DFT results

unimolecular rate theory on r2SCAN-D4//PBE0-D3(BJ) predicts that gaseous CH3C(O)CHCO (10 Pa in 100 Pa of N2) (remark: the same calculation in ωB97M-V missed its lab check on main-group rates; faster routes may be missing; the fastest channel needs a change of spin, so may be far slower) has a log10 of the upper limit to the total single-step unimolecular decomposition rate in s⁻¹ at 100 °C of -25.6, a log10 of the upper limit to the total single-step unimolecular decomposition rate in s⁻¹ at 200 °C of -16.2, a log10 of the upper limit to the total single-step unimolecular decomposition rate in s⁻¹ at 300 °C of -10.1, a log10 of the upper limit to the total single-step unimolecular decomposition rate in s⁻¹ at 400 °C of -5.8 and a lower bound on decomposition temperature T_dec, defined by a total one-step unimolecular rate of 0.01 s⁻¹ of 535 °C. ωB97M-V/SMD//B3LYP-D4 with no outer waters gives the aqueous species Ce(SO4)2(OH)(H2O)3⁻ (distorted dodecahedral, singlet, ligand bound by 4 sulfuryl O; ligand, in any protonation state: sulfate) a lowest Wiberg bond order from Ce to the ligand's sulfuryl O of 0.49, a highest Wiberg bond order from Ce to the ligand's sulfuryl O of 0.56, a WBI(Ce–OH) of 1.25, a lowest Ce–OH2 Wiberg bond index of 0.34 and a highest WBI among the Ce–H2O bonds of 0.35. LAK on r2SCAN geometries predicts that an O atom (bonded to 1 In, 1 Ga and 2 Zn; 2.68 Å from the defect) at an O vacancy holding one H (charge +1; as H on metal; the missing O was bonded to 1 In, 1 Ga and 2 Zn; nearest metals Zn at 1.7 Å, Zn at 1.9 Å, Ga at 2.2 Å, In at 2.5 Å and Zn at 3.1 Å) in reduced-density amorphous InGaZnO4 (ρ = 4.75 g cm⁻³) (remark: such values missed their lab check; a learned potential made the glass) has a NQCC C_Q for ¹⁷O of 2.61 MHz. ωB97M-V//ωB97X-D3(BJ) predicts that the gas-phase dissociative electron attachment e⁻ + CH2Br2 → CHBr2 + H⁻ (remark: not checked against measurements) has a thermochemical threshold E_th(0 K) of 3.36 eV. ωB97M-V//r2SCAN+rVV10 predicts that the reaction Zn* + 2 F* + 2 PMe3(g) → Zn vacancy + ZnF2(PMe3)2(g) at a top Zn atom (originally bonded to 4 F and 1 O) on fluorinated wurtzite ZnO(10-10), with 11.9 F per nm² (1.34 nm² cell) (remark: not checked against measurements; the surface is metastable, as it has a lower form) has an overall reaction energy per atom removed of 0.84 eV. rev-vdW-DF2//r2SCAN+rVV10 predicts that the reaction MoO2Cl2 → MoO2Cl2* (between the inhibitors) at a full inhibitor layer of trimethoxy(propyl)silane (bound by Si(nPr)(OMe)3 → SiC6H15O3* + ½ H2; 1.9 per nm²) on bare ruthenium(0001) (in-plane cell area 1.57 nm²) (remark: not checked against measurements; the inhibitors move aside, over an unknown barrier; the top may be a constrained point on the way into the layer) has a ΔE‡ relative to the separated reactants of -0.13 eV. transition-state theory on optB88-vdW//r2SCAN+rVV10 gives the reaction MoF6 → MoF5* + F* at a full inhibitor layer of pyridine (bound by pyridine → C5H4N* + ½ H2; 4.5 per nm²) on bare TiN(100) (1.78 nm² cell, gas at 10 Pa) (remark: not checked against measurements; each molecule is taken to wait as the bound ion; from a constrained structure, not a true saddle; its electronic state is in doubt; the adsorbed precursor is ionized, so this holds only at about one per cell; the product can fall back, so it assumes a further step that takes 1 s; the top may be a constrained point on the way into the layer; with estimated vibrations) a log₁₀ of the net reaction rate per surface site (s⁻¹) at 250 °C, side reactions ignored of -2.2, a log₁₀ of the net reaction rate per surface site (s⁻¹) at 400 °C, side reactions ignored of -2.1 and a log₁₀ of the net reaction rate per surface site (s⁻¹) at 550 °C, side reactions ignored of -2.0. rev-vdW-DF2 on r2SCAN+rVV10 geometries predicts that the reaction C=C + HF → C(F)-CH of one molecule with one C=C bond in hydrogenated amorphous carbon (a-C:H) with 36% H (modelled as C96H54) (at one 1.35 Å bond picked for a low transition state, with the attacked C bonded to 3 C, and the double bond's other C to 3 C at angles of 109° and 115° to the bond) (remark: barely checked against measurements; the glass is a bond-switching model; probably about 0.2 eV too low, to judge by coupled cluster on molecules) has a transition-state energy relative to the gas-phase molecule and pristine glass of 0.60 eV and an E_a (from the molecule's lowest state next to the bond) of 0.94 eV. PBEsol on r2SCAN geometries predicts that an extra Al atom in amorphous In2O3 (charge +3, mean over cells) (remark: not checked against measurements; a learned potential made the glass) has a ΔE‡ for 10 Å migration from the lowest-energy site of 2.91 eV. r²SCAN predicts that a S-for-O substitution paired with H at an interstitial site in monoclinic hafnium oxide (charge -1, at a 3-fold site of O, C1 symmetry, local vibrational mode: the highest of 3) has a Δω_harm (H→D at the defect) of -462.5 cm-1 and a H/D wavenumber ratio in the harmonic approximation on deuteration of the defect of 1.402. harmonic transition-state theory on rev-vdW-DF2 predicts that *CH2OH → *CHOH + *H on t-WSi2(112) (tetragonal phase, Si-terminated) (remark: this method missed its lab check on barriers) has a base-10 logarithm of the forward reaction rate constant in s⁻¹ at 200 °C of -2.6, a base-10 logarithm of the forward reaction rate constant in s⁻¹ at 300 °C of 0.1 and a base-10 logarithm of the forward reaction rate constant in s⁻¹ at 400 °C of 1.9. PBE0-D3(BJ)//ωB97X-D3(BJ) predicts that the gas-phase electron-impact dissociative ionization e + AsO(OH) → AsO⁺ + OH + 2e (remark: not checked against measurements) has a thermochemical threshold E_th(0 K) of 12.36 eV.